Calculated properties

Calculations on self-trapped holes (a peroxide at charge +2) in amorphous In-Ga-Zn oxide (In:Ga:Zn = 1:3:2) (Fermi level at the conduction band minimum, against the perfect film) with DD-PBE0 (remark: a learned potential made the glass; not checked against measurements, and a related check on crystals missed) yield a standard deviation over sites at the top of the valence band of the formation energy (charge +2) of 0.34 eV.